First-principles data

Crystal  Symmetry  Method  Remark  Magnetic moment [μ_B/atom]
CoScS  F$\bar{4}$3m  DFT-r2SCAN  -  0.00
HgAl$_{2}$GeAs$_{4}$  Pmn2$_{1}$  r2SCAN+rVV10  -  0.00
Ca$_{2}$La$_{2}$AlSi$_{3}$  Imm2  DFT-PBEsol  -  0.00
CaSn$_{2}$S$_{3}$  P$\bar{3}$m1  r2SCAN+rVV10  -  0.00
ScMgV$_{2}$Al$_{3}$  P$\bar{6}$m2  DFT-r2SCAN  -  0.00
Nb$_{2}$MoO$_{8}$  P1  DFT-HSE06  -  0.00
Co$_{8}$OsO$_{4}$(SO$_{4}$)$_{7}$  Cmm2  r2SCAN+U  the magnetic order is undecided  0.21
PdPtCdBi  Cmcm  DFT-r2SCAN  -  0.00
ZnIn$_{2}$SiN$_{4}$  Pmn2$_{1}$  DFT-r2SCAN  -  0.00
CsAcTe$_{2}$  Fd$\bar{3}$m  r2SCAN+rVV10  -  0.00
BiIrS$_{3}$  Pnma  r2SCAN+rVV10  -  0.00
LuAl(BO$_{3}$)$_{2}$  R$\bar{3}$  DFT-r2SCAN  -  0.00
Cs$_{2}$RbAl$_{2}$AsSe$_{3}$  P2$_{1}$/m  r2SCAN+rVV10  -  0.00
Y$_{9}$C$_{3}$O$_{2}$NF$_{6}$  P1  DFT-r2SCAN  -  0.00
TaWMoAl  Pmmm  DFT-r2SCAN  -  0.00
PdAg$_{2}$S  Cmcm  DFT-r2SCAN  -  0.00